a-InGaZnO<sub>4</sub> cooled at a rate of 270 × 10¹² K/s, O atom (bonded to 1 Ga and 2 Zn at 1.91 to 2.01 Å), pristine structure from quench run 6
functional: r²SCAN
remark: such values missed their lab check; a learned potential made the glass; the sign means little, as η is near 1
¹⁷O QCC (C_Q): -2.99 MHz
η<sub>Q</sub>: 0.92